Formula & Case & Theory & Remark & Isotropic component of the tin-119 hyperfine tensor [MHz] & Anisotropic part (A∥ − a)/2 of the ¹¹⁹Sn hyperfine interaction [MHz] \\
\hline
cassiterite (SnO$_2$) & Zn dopant on a Sn site, charge +1, spin 3/2, about Cs symmetry, nucleus: Sn with 6 O at 2.01 to 2.15 Å, 2.15 Å from the atom with the most spin, mean of 2 alike & DFT-HSE06 & a lower, rearranged state exists; the isotropic part lacks core polarization & 50.8 & 1.83 \\